When a vacuum-separated HfO2 (011) slab containing 6 cation planes and constructed from the non-centrosymmetric orthorhombic structure (space group Pca2_1) (P ∥ c, F⁻(ads) on the P+ face and substitutional F_O on the P− face, 1 of each per 37 Å² cell) is calculated with r2SCAN+rVV10 (remark: not checked against measurements), the mean bond length in cation layer 1 (counted from the polarization's positive face) is 2.067 Å, the mean bond length in cation layer 2 (counted from the polarization's positive face) is 2.125 Å, the mean bond length in cation layer 3 (counted from the polarization's positive face) is 2.133 Å, the mean bond length in cation layer 4 (counted from the polarization's positive face) is 2.130 Å, the mean bond length in cation layer 5 (counted from the polarization's positive face) is 2.134 Å and the mean bond length in cation layer 6 (counted from the polarization's positive face) is 2.072 Å.